## aluminum nitride (AlN), defect pair of a Be atom occupying an Al lattice site and a Mg atom occupying an Al lattice site (Be(Al)–Mg(Al)), charge 0, spin 1, about C1 symmetry, nucleus: Al with 4 N at 1.87 to 1.92 Å, 3.79 Å from the atom with the most spin
DFT-HSE06 results
aluminum-27 nuclear quadrupole coupling eQV_zz/h: 5.49 MHz
quadrupole asymmetry parameter: 0.43
net spin within the atom's Voronoi cell: 0.001 electrons
s-projected spin magnetization within the atom's PAW sphere: -0.003 electrons
local p-channel spin population (PAW-sphere projection): -0.002 electrons
integrated d spin density inside the atomic PAW sphere: 0.005 electrons